crystal	system	functional	remark	result
the aqueous equilibrium [Cd(C2O4)(H2O)4] + C2O4²⁻ ⇌ [Cd(C2O4)2(H2O)2]²⁻ + 2 H2O	ligand, in any protonation state: oxalate	ωB97M-V/SMD//B3LYP-D4 with no outer waters	this method missed its lab check; the method's mean absolute error on like measurements is 9.3 log units	log10 of the association constant at 25 °C 9.4; ΔG° of reaction at 25 °C -53.9 kJ/mol
the aqueous equilibrium [Ir(H2O)6]³⁺ + C6H4N3⁻ ⇌ [Ir(C6H5N3)(OH)(H2O)4]²⁺ + H2O	ligand, in any protonation state: benzotriazole	ωB97M-V/SMD//B3LYP-D4 with 12 explicit outer waters	this method missed its lab check; the method's mean absolute error on like measurements is 2.5 log units	log10 of the association constant at 25 °C 14.2; ΔG° of reaction at 25 °C -81.2 kJ/mol
aqueous-phase ligand exchange [Co(C3H2O4)(H2O)4]⁺ + C3H2O4²⁻ → [Co(C3H2O4)2(H2O)2]⁻ + 2 H2O	ligand, in any protonation state: malonate	PBE0-D3(BJ)/SMD//B3LYP-D4 with no outer waters	the same calculation in ωB97M-V/SMD missed its lab check; the method's mean absolute error on like measurements is 10.0 log units	log10 of the association constant at 25 °C 21.9
reaction [Y(H2PO4)(H2O)7]²⁺ + H2PO4⁻ ⇌ [Y(H2PO4)2(H2O)6]⁺ + H2O in aqueous solution	ligand, in any protonation state: phosphate	ωB97M-V/SMD//B3LYP-D4 with 12 explicit outer waters	this method missed its lab check; the method's mean absolute error on like measurements is 2.5 log units	log10 of the association constant at 25 °C 2.2; ΔG° of reaction at 25 °C -12.6 kJ/mol